Computed values

Fe₂CoAl (F4̄3m) by GGA-PBEsol → majority-spin plasma energy 3.1 eV, majority-spin density of states at the Fermi level 0.19 per eV per atom, EPC constant λ (majority spin) 0.13, majority-spin transport electron-phonon coupling constant 0.13, ħω_p (minority spin) 2.1 eV, minority-spin DOS at E_F 0.49 per eV per atom
La₃ONSe₂ (C2/m) by r2SCAN meta-GGA → α_e 2.30, E_b (electron polaron) 85 meV, m*_pol (electron) 1.5 m₀, dimensionless Fröhlich hole–phonon coupling constant 2.92, E_b (hole polaron) 111 meV, polaron-renormalised hole mass 3.1 m₀